Computed values

Calculations on CaLaNi2Si4 in Amm2 with PET-OMat-S (machine-learned potential) yield a lowest zone-centre optic mode frequency (negative when imaginary) of 102.9 cm⁻¹.
With TASK, we obtain for AtIBr₂ in Cmc2₁, orthorhombic a calculated energy band gap of 1.55 eV.